Simulation summary

the manganese copper arsenide MnCu5As (P4/mmm) (at a pressure of 10 GPa) was studied in r2SCAN meta-GGA, where its volume equals 13 Å³ per atom. CrS (chromium(II) sulfide) (P63/mmc) was studied in PBEsol+SOC (remark: not the ground state), where its density of states within about 0.2 eV of the Fermi level equals 0.681 states/eV per atom, its largest spin moment on one atom equals 3.358 μB and its largest orbital moment on one atom, in size equals 0.021 μB. In the lab, CrS (C2/c) shows an ordered moment of 3.4 μB (for Cr, 77 K). Within DFT (PBEsol), PtZn2Sn (P63/mmc) is found to have a volume of 17 Å³ per atom. Sn7S2Se2Te3 (R-3m) ((0001) biaxial strain, ε = -1.2%) was studied in r2SCAN meta-GGA, where its volume equals 28 Å³ per atom.